| compound | symmetry | system | method | migration barrier for interstitial H [eV] |
|---|---|---|---|---|
| NaSr3NbO6 | R-3c | ion: H, by: interstitial, directions: 1 | r2SCAN (on a learned potential's structures, which DFT didn't relax again where its forces were small, with any size correction from that potential's own relaxations) | 0.55 |